Calculated properties

SiH₃Cl* → SiH₂Cl* + H* on Si-terminated tetragonal WSi₂(112) with 14.5 preadsorbed Si atoms/nm², in-plane cell area 1.24 nm² by harmonic transition-state theory on optB88-vdW//rev-vdW-DF2 (remark: the same calculation in rev-vdW-DF2 missed its lab check on clean surfaces' barriers; the surface itself rearranges; the layer rearranges into a lower form than its reference; an adsorbed state may be short-lived; the search may have missed a lower arrangement of the layer) -> decadic logarithm of the forward rate coefficient in s⁻¹ at 200 °C 8.1, decadic logarithm of the forward rate coefficient in s⁻¹ at 300 °C 8.7, decadic logarithm of the forward rate coefficient in s⁻¹ at 400 °C 9.0
NH/TiN(111) (1 ML, bulk-continuation N sites), C atom (in CH3O3S, which has no bond to the surface; bonded to 3 H and S) of reacted MeSO3H (split into CH3O3S (with no bond to the surface) and H (on N)), θ = 1.08 nm⁻² by r²SCAN ΔSCF on r²SCAN+rVV10 geometries (remark: its lab check passed, but had no case like this; an idealized termination; other products may be lower; the hole is probably overscreened in this small cell; a charge-transfer final state, so the main line may lie higher) -> C 1s binding energy (referenced to the Fermi level, calibrated to one measured line) 286.25 eV
thermal ALD NiSi film on a NiSi(111) substrate with mixed Ni/Si termination, dosed with Ni(C5H4C2H5)2, then SiH₂Cl₂, doses: 10 Pa for 2 s then 100 Pa for 10 s, with 5 s purges by a mean-field microkinetic model on r²SCAN+rVV10//rev-vdW-DF2 (worse than guessing on published processes) (remark: this model missed its lab check; growth from the precursor alone may be false; the model has no sink for the precursor's carbon, so any that stays limits growth; no growth of NiSi, with solid C favoured; that may be false, as this functional puts deposition too far uphill) -> net growth per cycle of nickel at a deposition temperature of 300 °C 0.019 atoms/nm², net growth per cycle of silicon at a deposition temperature of 300 °C 0.00 atoms/nm², net growth per cycle of nickel at a deposition temperature of 400 °C 0.064 atoms/nm², net growth per cycle of silicon at a deposition temperature of 400 °C 0.00 atoms/nm²
TaCl₅* → TaCl₄* + Cl* on Al-terminated Al₃Ta(110) with 7.2 Cl nm⁻² preadsorbed, in-plane cell area 1.4 nm² by harmonic transition-state theory on RPBE//rev-vdW-DF2 (remark: the surface itself rearranges; the layer rearranges into a lower form than its reference; the barrier may be far too high, as the path may not begin at the reactant's lowest pose; counts from the reactant's rearranged layer; may include a further rebuilding of the surface; DFT didn't follow the whole path; may be too fast, as any rise to the separated fragments isn't counted; the reactant is unbound in this method, so this means little) -> decadic logarithm of the forward rate coefficient in s⁻¹ at 200 °C -12.4, decadic logarithm of the forward rate coefficient in s⁻¹ at 300 °C -8.1, decadic logarithm of the forward rate coefficient in s⁻¹ at 400 °C -5.1
the gas-phase abstraction Co(tmeda)Cl2 + NH2 → Co(CH3N(CH2)CH2CH2N(CH3)CH3)Cl2 + NH3, tmeda: tetramethylethylenediamine by ωB97X-D3(BJ) -> r(N–H) for the bond formed in the second product 1.01 Å, Mayer bond order of the second product's new nitrogen–hydrogen bond 1.00, Hirshfeld atomic charge of N in the second reaction product -0.33 e
amorphous In-Ga-Zn oxide (In:Ga:Zn = 4:2:3), Zn atom (neighbours O at 1.94, 1.94 and 2.06 Å; H at 1.58 Å; nearest metal Zn at 2.87 Å; 1.58 Å from the defect) at interstitial H (charge -1; as H on metal; nearest metals Zn at 1.6 Å, In at 2.0 Å, Zn at 2.7 Å, Zn at 2.8 Å and Zn at 3.1 Å) by DFT-r2SCAN (remark: not checked against measurements; a learned potential made the glass; usually not the lowest form at this charge; includes a lasting rearrangement of the glass; without the cell's charged background, about 0.2 eV higher per unit of positive charge; with the core hole its sign may differ) -> initial-state contribution to the Zn 1s binding energy shift from the average over Zn atoms in the defect-free film 0.38 eV, initial-state Zn 1s core-level binding energy shift relative to the same atom in the defect-free structure 0.29 eV
hydroxylated (001) surface of monoclinic HfO₂ with 7.6 bridging OH groups per nm², band of the antisymmetric Hf-O stretch of O bonded to two Hf and Mo (mixed with the antisymmetric Mo-O stretch of O bonded to two Hf and Mo; the higher in wavenumber of 2 such; one mode per cell) at the reacting site after the step O-H* + O-MoO2Cl* → (O)2MoO2* + HCl (earlier: MoO2Cl2 binds at O-H and loses Cl as HCl), in-plane cell area of 1.1 nm² by rev-vdW-DF2 (remark: such values missed their lab check in r2SCAN+rVV10; the product may have lower forms) -> harm. freq. 638 cm⁻¹
zinc-blende InP (space group F4̄3m, #216), complex formed by B incorporated on the In sublattice and an interstitial H atom, charge 0, spin 1/2, about C3v symmetry, nucleus: In with 4 P at 2.56 to 2.57 Å, 10.76 Å from the atom with the most spin, mean of 3 alike by DFT-HSE06 (remark: this charge is never the stable one; the isotropic part lacks core polarization) -> principal ¹¹⁵In hyperfine coupling constant of smallest magnitude 6.49 MHz, principal ¹¹⁵In hyperfine coupling constant of intermediate magnitude 6.56 MHz, A(¹¹⁵In) principal value (largest in magnitude) 7.45 MHz
hexagonal La₂O₃, complex formed by Y incorporated on the La sublattice and an O self-interstitial, charge -1, spin 1/2, about Cs symmetry, nucleus: O with 4 La at 2.28 to 2.44 Å and 1 O at 2.51 Å, 2.51 Å from the atom with the most spin by PBEsol on HSE06 geometries (remark: this charge is never the stable one) -> isotropic ¹⁷O hyperfine constant A_iso -5.57 MHz, electron–nuclear dipolar coupling constant T for ¹⁷O (A∥ = A_iso + 2T) -5.99 MHz, electric quadrupole interaction constant eQV_zz/h of O-17 0.77 MHz, net spin within the atom's Voronoi cell 0.036 electrons
gaseous ScCl2(NCO), name: dichloro(isocyanato)scandium by binary-encounter-Bethe (BEB) theory on G0W0 levels//ωB97X-D3(BJ) (remark: not checked against measurements) -> total EI cross section (12 eV) 0.0827 Å², total EI cross section (15 eV) 1.87 Å², total EI cross section (20 eV) 5.25 Å², total EI cross section (30 eV) 9.87 Å², total EI cross section (50 eV) 13.7 Å², total EI cross section (70 eV) 14.6 Å²
rock-salt PbSe (space group Fm3̄m, #225), As incorporated on the Pb sublattice by r²SCAN+rVV10 with HSE06 band edges (remark: this method missed its lab check) -> maximum stable charge state, q_max 1 e, minimum stable charge q_min 0.00 e
reaction Rh(acac) + HF → RhH(acac)F in the gas phase, acac: acetylacetonate by ωB97X-D3(BJ) -> length of the reacting F–H bond in the second reactant 0.93 Å, Mayer bond order (MBO) of the reactive F–H bond in the second reactant 0.97, Hirshfeld charge of the fluorine atom in the second reactant -0.22 e
2H-WSe2 (space group P63/mmc), Cl on Se's site next to Cl on Se's site, 2H polytype, at the measured lattice, charge -1, C2v but nearly D3h symmetry, local vibrational mode: the only one, in a phonon gap by DFT-r2SCAN (remark: its lab check passed, but had no case like this) -> harm. freq. 157 cm⁻¹, harmonic wavenumber (³⁷Cl in place of ³⁵Cl at both of the defect's Cl) 155 cm-1
gas-phase reaction SiHI(CH₃)₂ + HI → SiHI₂CH₃ + CH₄ by PW6B95-D3(BJ)//ωB97X-D3(BJ) -> enthalpy change of the reaction at 298 K -81.9 kJ mol⁻¹
a shorted capacitor of tetragonal (P4mm) BaTiO3 (001) between VN(001) electrodes, 16 cation planes thick, ending in TiO2 below and BaO above, rock-salt VN strained to fit the film, abrupt single-domain model, at the bottom electrode by spin-polarized r²SCAN+rVV10 on geometries relaxed without spin (remark: the same calculation in r2SCAN+rVV10 missed its lab check; carriers spilled into the film in r2SCAN+rVV10, so barriers and fields reflect a pinned band edge, not the interface; includes any change in the interface's bonding) -> n-type SBH difference between polarization states (away from minus toward the electrode) -0.06 eV
layered hexagonal phase of GaN containing calcium at 16.7% and zirconium at 16.7% of the cation sites, constrained to stay flat, εxx = εyy = -2% referred to the wurtzite phase's (0001) plane, one SQS realization, Ga₃₂Ca₈Zr₈N₄₈ by DFT-r2SCAN (remark: not checked against measurements) -> energy relative to the wurtzite film 396.1 meV per formula unit
a 5-atom Ti cluster on Rh(111), lowest heaped or upright form by DFT-PBEsol -> smallest Ti-Ti separation within the cluster 2.49 Å, shortest interatomic distance to Rh in the surface 2.26 Å, net Bader charge of the cluster 3.43 e, net Hirshfeld spin moment of the cluster 2.3 Bohr magnetons, E_adh (vs. isolated cluster at its as-adsorbed geometry, positive if bound) 18.42 eV
cubic W (space group Im3̄m, #229), atomic fluorine adsorbed on the (110) surface, F adsorbed at the step and coordinated to 2 W in the edge row, on unreconstructed stepped (5 4 1̄) with 11.6 Å terraces and steps parallel to [11̄1], one F every 8.2 Å along the step by RPBE on rescaled PBEsol geometries (remark: not checked against measurements) -> relative energy ΔE with respect to the most favorable terrace site -0.78 eV
adsorbate-free Ru(0001), band of the Si-H stretch of SiH bonded to three Ru (one mode per cell) at the reacting site after the step SiH3* → SiH2* + H* (earlier: SiH4 dissociates at its bond to H), in-plane cell area of 1.0 nm² by rev-vdW-DF2 (remark: such values missed their lab check in r2SCAN+rVV10; other bonds also changed, which the equation doesn't show; the product may have lower forms) -> harm. freq. 2088 cm⁻¹
gas-phase transition state leading from Pt(CH₃)₂(CO)₂ and SiH₂Cl₂ to the oxidative-addition product Pt(SiH₂Cl)(CH₃)₂Cl(CO)₂, singlet PES by ωB97X-D3(BJ) -> r(Si–Cl) for the bond being broken 2.32 Å, Mayer bond order of the scissile silicon–chlorine bond 0.76, distance between the Pt and Si atoms of the bond being made 2.49 Å, MBO(Pt···Si) for the bond being formed 0.52, distance between the Pt and Cl atoms of the bond being made 2.55 Å, MBO(Pt···Cl) for the bond being formed 0.32
amorphous In-Zn oxide (In:Zn = 1:3), O atom (bonded to 1 In and 3 Zn; to 1 In and 2 Zn without the defect; 3.43 Å from the defect) at an O vacancy holding one H (charge -1; as H on metal; the missing O was bonded to 1 In and 3 Zn; nearest metals Zn at 1.9 Å, Zn at 2.0 Å, Zn at 2.1 Å, In at 2.2 Å and Zn at 3.1 Å) by LAK on r²SCAN geometries (remark: such values missed their lab check; a learned potential made the glass; it may ionize in a larger cell; metals trap two of the electrons, and in HSE06 such forms are almost never as stable as charge +1) -> electric quadrupole coupling constant C_Q of the O-17 nucleus 2.39 MHz
an O vacancy near the interface of amorphous Y2O3 on amorphous SiO2, 5.6 Å into the amorphous SiO2 from interface 1, at a site bonded to 2 Si by HISS (remark: one site in one model; a metastable level in HSE06; includes a wider rearrangement of the stack; an unsure charge correction; the same calculation in HSE06 missed its lab check) -> thermodynamic transition level ε(+2/+1) relative to the valence band maximum of amorphous Y₂O₃ 3.10 eV
interstitial H in the near-interface region of the Al₂SiO₅/GaN(0001) system, z = 1.8 Å into the a-Al₂SiO₅ from interface 1, GaN Ga face (0001) against amorphous Al₂SiO₅, coordination 1 O (q = +1) and 1 Si (q = -1) by DFT-HSE06 (remark: one site in one model; a metastable level; includes a wider rearrangement of the stack; the H stays a proton, with its electrons on the stack's own atoms; not converged with the cell's size; this method missed its lab check) -> trap energy ET − EV for the 0/-1 transition, with respect to the GaN valence band 1.14 eV, energy from the 0/-1 defect transition level up to the GaN CBM 2.07 eV, thermodynamic transition level ε(0/-1) relative to the valence band maximum of amorphous Al₂SiO₅ 1.95 eV, (0/-1) charge transition level below the CBM of amorphous Al₂SiO₅ 3.76 eV
V_O+H complex in a-GaSnO with Ga:Sn = 1:1, Fermi energy set to the CBM, with respect to ½O₂ and ½H₂ by DFT-HSE06 (remark: a learned potential made the glass; not checked against measurements) -> σ(E_f) over sites, q = +1 0.34 eV
amorphous indium zinc oxide with an atomic In:Zn ratio of 5:1, O atom (bonded to 4 In; 2.85 Å from the defect) at an O vacancy (charge +2; the missing O was bonded to 3 In; nearest metals In at 1.9 Å, In at 2.1 Å, In at 3.0 Å, In at 3.6 Å and In at 3.7 Å) by HSE06 on r²SCAN geometries (remark: such values missed their lab check; a learned potential made the glass; includes a lasting rearrangement of the glass) -> electric quadrupole coupling constant C_Q of the O-17 nucleus 3.18 MHz
aqueous reaction of H₂SO₅ with Ge(GeH₃)(OH)₂-GeH₃ (a model cluster for germanium) that oxidizes the Ge–Ge bond, +3 explicit H2O, [preassociated etchant] = 1 M, stepwise oxidation by ωB97M-V/SMD//B3LYP-D4 (remark: this method missed its lab check; probably too high, as this functional overestimates saddles with a long O-O bond; ωB97M-V's barriers for Ge and SiGe are far above those from measured etch rates) -> gas-phase electronic term ΔE‡_gas of the Gibbs energy of activation at 25 °C 136.3 kJ mol⁻¹, solvation part of ΔG_act (continuum model, T = 25 °C) -24.5 kJ mol⁻¹, ZPE part of the Gibbs barrier (25 °C) -7.3 kJ mol⁻¹, finite-temperature enthalpy correction to the Gibbs free energy barrier (without ZPVE) at 25 °C 0.2 kJ mol⁻¹, −TΔS‡ at 25 °C -1.3 kJ mol⁻¹
α-Al₂O₃ (space group R3̄c, #167), complex formed by C incorporated on the Al sublattice and Zn incorporated on the Al sublattice, charge +1, spin 1/2, about C1 symmetry, nucleus: Zn with 5 O at 1.93 to 2.14 Å, part of the defect, 1.94 Å from the atom with the most spin by r²SCAN on HSE06 geometries -> eQV_zz/h (⁶⁷Zn) 19.9 MHz, net spin within the atom's Voronoi cell 0.042 electrons
amorphous 4:1:1 indium-gallium-zinc oxide, Ga atom (bonded to 4 O; 2.29 Å from the defect) at an O vacancy (charge +2; the missing O was bonded to 2 In, 1 Ga and 1 Zn; nearest metals Zn at 2.2 Å, Ga at 2.3 Å, In at 2.5 Å, In at 2.5 Å and Ga at 3.2 Å) by LAK on r²SCAN geometries (remark: such values missed their lab check; a learned potential made the glass; includes a lasting rearrangement of the glass) -> C_Q(⁷¹Ga) 16.9 MHz
amorphous In-Ga-Zn oxide (In:Ga:Zn = 1:4:1), In atom (bonded to 5 O and 1 H; to 6 O without the defect; 2.30 Å from the defect) at an O vacancy holding one H (charge +1; as H on metal; the missing O was bonded to 1 In, 2 Ga and 1 Zn; nearest metals Ga at 1.8 Å, In at 2.3 Å, Ga at 2.8 Å, Zn at 2.9 Å and Zn at 3.2 Å) by LAK on r²SCAN geometries (remark: such values missed their lab check, which had only other elements; a learned potential made the glass) -> ¹¹⁵In quadrupolar coupling constant C_Q -318 MHz
amorphous gallium zinc oxide with an atomic Ga:Zn ratio of 1:5, O atom (neighbours Zn at 1.91 Å (which has 4 O), Zn at 1.99 Å (4 O), Zn at 2.02 Å (5 O), Zn at 2.03 Å (4 O); 3.3 Å from the defect) at an O vacancy (charge 0; the missing O was bonded to 2 Ga and 1 Zn; nearest metals Ga at 1.3 Å, Ga at 1.5 Å, Zn at 2.6 Å, Zn at 3.1 Å and Zn at 3.1 Å) by LAK on r²SCAN geometries (remark: such values missed their lab check; a learned potential made the glass) -> electric quadrupole coupling constant C_Q of the O-17 nucleus -1.70 MHz, electric field gradient asymmetry parameter 0.76
amorphous Ga-Zn oxide (Ga:Zn = 2:1), Ga atom (bonded to 6 O; 3.76 Å from the defect) at an O vacancy (charge +2; the missing O was bonded to 2 Ga and 2 Zn; nearest metals Ga at 2.2 Å, Zn at 2.4 Å, Ga at 2.4 Å, Zn at 2.7 Å and Zn at 2.8 Å) by LAK on r²SCAN geometries (remark: such values missed their lab check; a learned potential made the glass) -> C_Q(⁷¹Ga) 13.2 MHz
Ir (space group Fm-3m), randomly placed Mo atoms on Ir sites, 12.0 per 100 lattice sites by DFT-PBEsol -> minimum Mo–Mo nearest-neighbor distance 2.67 Å, minimum Mo–Ir nearest-neighbor distance 2.64 Å, minimum Ir–Ir nearest-neighbor distance 2.65 Å